According to r2SCAN with HSE06 band edges, the C<sub>O</sub> defect in zircon-type HfSiO<sub>4</sub> (remark: the host's gap may be too narrow) has an E(+1/0) - E<sub>VBM</sub> of 2.67 eV and an E<sub>CBM</sub> - E(+1/0) of 4.57 eV.

At the r2SCAN+rVV10 level, the ligand transfer F* + Si(CH3)3(NMe2) → NMe2* + SiF(CH3)3, which hands NMe2 to a top Zn atom (originally bonded to 5 F) on ZnF2(110) (1.65 nm² cell) shows an equilibrium length of the newly formed N-Zn bond in the optimized product structure of 2.01 Å.

At the CCSD(T)//ωB97X-D3(BJ) level, the CrF<sub>4</sub> + F⁺ + 2e⁻ channel in the electron ionization of gas-phase CrF<sub>5</sub> (remark: not checked against measurements; some of this molecule's thresholds have a large triples correction) shows a thermodynamic energy threshold E<sub>thr</sub> at 0 K of 18.68 eV.

At the DFT (r2SCAN) level, a Si dangling bond (backed by three Si, a model of the Pb1 centre) near the interface of SiO<sub>2</sub> on a Si(001) substrate (0.6 Å into the Si from interface 2, total charge 0, reaction: Si-H + H2S → Si-SH + H2) (remark: one path at one site in one model; not checked against measurements) shows an energy of the transition state relative to the final state of 1.87 eV.

At the rev-vdW-DF2 level, SiH<sub>2</sub> adsorbed on CsCl-type RuSi(110), Ru/Si termination, F precoverage 15.4 nm⁻² (0.97 nm² cell) (remark: this method missed its lab check on clean surfaces; the surface itself rearranges; the layer rearranges into a lower form than its reference; the search may have missed a lower arrangement of the layer; may include a further rebuilding of the surface; the layer is metastable) shows a formation energy ΔE<sub>f</sub> with respect to gaseous SiH<sub>4</sub> and H<sub>2</sub> of 0.11 eV and a change in E<sub>ads</sub> with respect to the pristine surface (positive = less strongly bound) of 0.92 eV.

At the DFT (r2SCAN) level, v<sub>Y</sub>-mediated Sc<sub>Y</sub> diffusion in cubic Y<sub>2</sub>O<sub>3</sub> (path: the lowest for long-range travel, charge -3) (remark: a rival form or path lies close; not checked against measurements) shows an E<sub>m</sub>(ΔV/V<sub>0</sub> = -1.5%, hydrostatic strain) of 2.857 eV, an E<sub>m</sub>(ΔV/V<sub>0</sub> = +1.5%, hydrostatic strain) of 2.571 eV, a migration energy at -2% biaxial strain in the (001) plane for the most favorable orientation of 2.703 eV, a migration energy at +2% biaxial strain in the (001) plane for the most favorable orientation of 2.358 eV, a diffusion barrier for the most favourable orientation under uniaxial [110] loading, strain -1% of 2.717 eV and a diffusion barrier for the most favourable orientation under uniaxial [110] loading, strain +1% of 2.673 eV.

At the r2SCAN+rVV10 level, the reaction O-AsCl2* + H2O → O-AsCl(OH)* + HCl (co-reactant's ligand exchange; following O-H* + AsCl3 → O-AsCl2* + HCl; the grafted As is bonded to one O of the surface) on α-cristobalite SiO<sub>2</sub>(101) surface with 4.9 single silanol groups/nm² (1.63 nm² cell) (remark: this method missed its lab check on barriers; a higher saddle may lie on the way) shows an intrinsic activation energy (adsorbed state to transition state) of 0.95 eV, a relative energy of the TS (separated reactants = 0) of 0.16 eV, a reverse activation barrier E<sub>a</sub>,r with respect to the adsorbed products of 0.27 eV and an effective barrier with desorption included (largest climb from any state to a later one along the reaction path) of 1.06 eV.

According to RPBE//rev-vdW-DF2, bond cleavage in SiF<sub>3</sub>N(CH<sub>3</sub>)<sub>2</sub>* to yield N(CH<sub>3</sub>)<sub>2</sub>* and SiF<sub>3</sub>* on the Si-terminated HfSi(210) slab (bulk cell with b < c < a) (remark: not checked against measurements) has a Δ<sub>r</sub>E for separately adsorbed species of -0.30 eV.

At the ωB97M-V/C-PCM//B3LYP-D4 level, the reaction SiH<sub>2</sub>(SiH<sub>3</sub>)-SiH<sub>3</sub> + F⁻ (Si-Si cleavage, aqueous, Si cluster model) (4 further explicit waters, etchant at 1 mol/L, an alternative to the lowest path found, associative path) (remark: this method missed its lab check) shows a ΔG‡ at 25 °C (maximum rise in G from the reactants or any prior minimum) of 112.9 kJ mol⁻¹.

According to hybrid DFT (HSE06), vanadium on the silicon site in 4H-SiC (4H polytype, charge -1, spin 1, on the quasi-cubic site of Si, about C3v symmetry) has an integrated spin density summed over all C sites of 0.01 electrons, an integrated spin density summed over all Si sites of 0.11 electrons and an integrated spin density summed over all V sites of 1.88 electrons.

According to rev-vdW-DF2, AlH(CH<sub>3</sub>) on Al/Ni-terminated NiAl(110) with 2.4 dmap nm⁻² preadsorbed (1.64 nm² cell, dmap: 1-dimethylamino-2-propoxide) (remark: the layer has a lower arrangement that the search missed) has a minimum adsorbate–surface Al–Ni distance of 2.45 Å, a d<sub>min</sub>(Al_ads-Al_surf) of 2.81 Å, a minimum adsorbate–surface H–Ni distance of 1.55 Å, an Al-C bond length of the adsorbed species of 1.98 Å, a C-H bond length of the adsorbed species of 1.10 Å and an Al-H bond length of the adsorbed species of 1.93 Å.

At the r2SCAN with semicore states level, an O atom (bonded to 3 In at 2.04 to 2.16 Å) in In<sub>2</sub>O<sub>3</sub> with an amorphous structure (defect-free, quenched sample 5) (remark: such values missed their lab check; a learned potential made the glass) shows a C_Q(¹⁷O) of 1.84 MHz.

At the DFT-PBEsol level, the step along [1-10] on the (110) surface of cubic Ir [Fm-3m] (unreconstructed, one layer high, from the vicinal (5 5 -1) surface with terraces 9.6 Å wide) shows a decrease in step formation energy per step period upon structural relaxation of 3 meV, a number of extra broken bonds per step period relative to the terraces (3.25 Å cutoff) of 0.00, a unit cell length along the step edge of 2.71 Å and a step height h of 1.36 Å.

According to r2SCAN on HSE06 geometries, the Mn<sub>Si</sub> defect in orthorhombic Si<sub>2</sub>N<sub>2</sub>O [Cmc2<sub>1</sub>] (charge 0, spin 3/2, about C1 symmetry, nucleus: Si with 1 O at 1.62 Å and 3 N at 1.72 to 1.73 Å, 2.97 Å from the atom with the most spin) has a net spin within the atom's Voronoi cell of 0.009 electrons.

At the r2SCAN ΔSCF on r2SCAN+rVV10 geometries level, an Al atom (in C4H10AlO; bonded to O and C, and to 2 Pt of the surface) of the adsorbed product of the step AlMe2(OiPr) → AlMe(OiPr)* + Me* on bare Pt(111) (coverage 0.94 per nm²) (remark: its lab check passed, but had no case like this; the program warned about the relaxation's electronic state; its calibration, in a metal, may not carry over; the product may have lower forms) shows an Al 2p3/2 core-level binding energy relative to E<sub>F</sub> (calibrated against one experimental peak) of 72.41 eV.

According to r2SCAN+rVV10//rev-vdW-DF2, the reaction SiH3N(CH3)2* → SiH2N(CH3)2* + H* on Si-terminated PtSi(011) (axes b < a < c) precovered with 3.8 N(CH3)2 per nm² (1.58 nm² cell) (remark: the same calculation in rev-vdW-DF2 missed its lab check on clean surfaces' barriers) has an energy barrier for the surface reaction from the adsorbed initial state of 0.30 eV.

According to DFT (r2SCAN), the (Si<sub>Hf</sub> + v<sub>O</sub>) complex in orthorhombic HfO<sub>2</sub> (hafnium oxide) [Pca2<sub>1</sub>] (charge +2, at a 3-fold site of O, C1 symmetry, local vibrational mode: the highest of 2, mainly a stretch of O-Si) (remark: its lab check passed, but had no case like this; the structure may be metastable in r2SCAN) has a ν<sub>harm</sub> of 839 1/cm, an ω<sub>harm</sub> (defect ²⁸Si → ³⁰Si) of 831 1/cm and an ω<sub>harm</sub> (¹⁶O→¹⁸O, one O at 1.67 Å from defect Si) of 817 1/cm.

At the HSE06 on r2SCAN+rVV10 geometries level, a parallel bilayer of H-WTe2 on PtS2 in AbC BcB stacking (sites lettered from the bottom, anions in capitals, strained to a common lattice) (remark: not checked against measurements) shows a VBM at K relative to the vacuum level above of -5.007 eV, a fraction of the VBM state localized on layer 1 from the bottom of 1 %, a fraction of the VBM state localized on layer 2 from the bottom of 99 %, an E<sub>CBM</sub> at wave vector 0.70 × ΓK w.r.t. the vacuum above the top surface of -4.163 eV, a layer-projected weight of the conduction band minimum (CBM) on layer 1 from the bottom of 95 % and a layer-projected weight of the conduction band minimum (CBM) on layer 2 from the bottom of 5 %.

At the PBE0-D3(BJ)//ωB97X-D3(BJ) level, gaseous Zr(OMe)3(OSiMe3) (name: trimethoxo(trimethylsiloxo)zirconium) (remark: not checked against measurements) shows a vertical ionization energy of 9.00 eV and an adiabatic ionization energy of 8.62 eV.

At the DFT (r2SCAN) level, amorphous WO<sub>3</sub> with one added Ru atom (charge +3, mean over cells) (remark: a learned potential made the glass) shows an atoms-in-molecules charge of Ru in the pre-migration state of 1.75 e, a net spin moment at the start of migration of 3 μ_B, a nearest-neighbor distance of Ru in the initial state of migration of 1.85 Å and a distortion energy of the amorphous matrix in the initial state of migration of 3.45 eV.

At the binary-encounter-Bethe (BEB) theory on G0W0 levels//ωB97X-D3(BJ) level, gaseous As(OMe) (name: methoxoarsenic) (remark: not checked against measurements) shows a ⟨σ<sub>ion</sub> v⟩ for Maxwellian electrons at kT_e = 2 eV of 4.3e-16 m³/s, a ⟨σ<sub>ion</sub> v⟩ for Maxwellian electrons at kT_e = 3 eV of 2.7e-15 m³/s, a ⟨σ<sub>ion</sub> v⟩ for Maxwellian electrons at kT_e = 5 eV of 1.5e-14 m³/s and a ⟨σ<sub>ion</sub> v⟩ for Maxwellian electrons at kT_e = 10 eV of 6.7e-14 m³/s.

According to hybrid DFT (HSE06), C on Ge's site next to C on Ge's site in diamond-cubic Ge [Fd-3m] (net spin 0 μB at charge -2 and 1 μB at charge -3, in a metastable form at charge -2) (remark: the pair isn't bound at some charges) has a configuration coordinate displacement ΔQ for the -2/-3 transition of 2.00 amu^½ Å and a ΔR<sub>max</sub> between charge states -2 and -3 of 0.10 Å.

At the PBEsol ΔSCF on r2SCAN+rVV10 geometries level, a surface F atom (bonded to Al; 0.1 Å below the adsorbate-free surface's top heavy atom; one of 4 alike) beside intact adsorbed PH3 on AlN(0001) with 75% F coverage relative to the top-layer Al sites (coverage 1.00 per nm²) (remark: its lab check passed, but had no case like this; the slab has an unscreened polarization field; the slab's own field lowers the top's lines by roughly 0.55 eV against the substrate's; a bond of the surface opens) shows a F 1s core-level binding energy (CLBE, from the surface's pre-adsorption vacuum level, aligned to one measured peak) of 690.49 eV.

At the rev-vdW-DF2 level, *RhF<sub>6</sub> → *RhF<sub>5</sub> + *F on Rh(111) predosed with hydrogen to 9.9 atoms nm⁻² (1.01 nm² cell) shows a breaking Rh-F bond distance at the TS of 2.67 Å, an absolute value of the transition-state imaginary frequency, frozen slab of 66 1/cm, a q<sub>Bader</sub>(ads) at the TS of -1.45 e and a ZPE(TS) − ZPE(reactant state) of -0.02 eV.

At the DFT (r2SCAN) level, the recoil ejection of AlCl2 from the surface of pristine Al(100) after an uptake of 6.3 Cl atoms nm⁻² (kick along the outward normal to the group AlCl2 as a whole, which has 2 Al-Cl bonds to the surface and whose Al lies 1.81 Å below the highest atom, 1.27 nm² cell at 0 K) (remark: this method missed its lab check on differences between elements' cohesive energies) shows a single-point removal energy of neutral AlCl<sub>2</sub> with no geometry optimization of 3.13 eV.

At the HSE06 ΔSCF on r2SCAN geometries level, a Zn atom (neighbours O at 1.94, 2.02 and 2.03 Å; H at 1.64 Å; nearest metal Zn at 2.62 Å; 1.64 Å from the defect) at an O vacancy with one H 3.9 Å away (charge -1; as H on metal; the missing O was bonded to 1 In and 3 Zn; the metals nearest to the vacant site are In at 1.7 Å, Zn at 1.8 Å, In at 2.4 Å, In at 2.5 Å and Zn at 3.2 Å) in amorphous indium zinc oxide with an atomic In:Zn ratio of 1:2 (remark: not checked against measurements; a learned potential made the glass; it may ionize in a larger cell; metals trap two of the electrons, and in HSE06 such forms are almost never as stable as charge +1; includes a lasting rearrangement of the glass; without the cell's charged background, about 0.2 eV higher per unit of positive charge) shows a Zn 2p BE shift vs. mean Zn BE of the defect-free film of 0.36 eV.

According to ωB97M-V/SMD//B3LYP-D4, the aqueous oxidation of the Si-Sb bond of SiH2(OH)-SbH2 (a cluster model of antimony-doped silicon) by ClO⁻ (3 further explicit waters, etchant at 1 mol/L, one-step oxidation) (remark: this method missed its lab check; the change with temperature is unreliable; only the oxidant's O transfer was searched, and its Cl transfer may be much faster) has a ΔG‡ at 80 °C (maximum rise in G from the reactants or any prior minimum) of 45.6 kJ mol⁻¹ and a base-10 logarithm of the per-bond Eyring rate in s⁻¹ at 80 °C and an etchant concentration of 1 mol L⁻¹ of 6.1.

At the r2SCAN on HSE06 geometries level, N on O's site next to Ta on Zr's site in monoclinic ZrO2 [P21/c] (charge +1, spin 1/2, on the O site with 3 Zr at a mean 2.09 Å, about C1 symmetry, nucleus: N with 1 Ta at 2.03 Å and 2 Zr at 2.18 to 2.25 Å, part of the defect and with the most spin) (remark: this charge is never the stable one; in a test radical the isotropic part was over 25% off the all-electron value) shows an isotropic hyperfine parameter A<sub>iso</sub> of ¹⁴N of 42.5 MHz and a ¹⁴N dipolar HFCC A<sub>dip</sub> (A∥ = A<sub>iso</sub> + 2A_dip) of 36.0 MHz.

At the hybrid DFT (HSE06) level, the (Au<sub>Si</sub> + Sb<sub>Si</sub>) complex in Si (charge 0, spin 1, about C3v symmetry, nucleus: Si with 4 Si at 2.34 to 2.36 Å, 5.85 Å from the atom with the most spin, mean of 3 alike) (remark: the ground state is unsure; the isotropic part lacks core polarization) shows an isotropic ²⁹Si hyperfine parameter A<sub>iso</sub> of -6.14 MHz and a ²⁹Si dipolar hyperfine coupling T (A∥ = a<sub>iso</sub> + 2T) of -1.38 MHz.

According to r2SCAN+rVV10, the reaction Si-O + H2S → Si-SH + H-O of one molecule with one Si-O bond in methyl-terminated OSG (SiCOH) with Me/Si = 1.0 (Si<sub>22</sub>C<sub>22</sub>O<sub>33</sub>H<sub>66</sub> cell) (at one 1.64 Å bond picked for a low transition state, with the attacked Si bonded to 3 O and 1 C, and the leaving O to 2 Si at an angle of 127° to the bond) (remark: not checked against measurements; the glass is a bond-switching model) has an energy of the unreacted molecule adjacent to the bond vs. the isolated molecule and guest-free glass of -0.43 eV.

At the BEEF-vdW on rev-vdW-DF2 geometries level, an ordered monolayer of the thiol C6HF5S (R-SH → RS* + H*, R = pentafluorophenyl, H* on a surface anion) on bare anatase TiO2(101) (2.07 molecules per nm², 2 per cell) (remark: this kind of calculation missed its lab check; such changes were mostly too negative) shows a surface-dipole contribution to the work function change on coating (vacuum-level step, no band bending) of 0.45 eV.

According to rev-vdW-DF2, the reaction acac* → CH3C(CH)O* + CH3CO* on Al/Ru-terminated RuAl(110) (acac: acetylacetonate) (remark: not checked against measurements) has a Δ<sub>r</sub>E for separately adsorbed species of -0.35 eV.